Calculated properties

| Compound | Space group | System | Method | Average Poisson strain [%] |
|---|---|---|---|---|
| TlInClBr | P4mm | +1% uniaxial strain along [001] | DFT-PBE | -0.071 |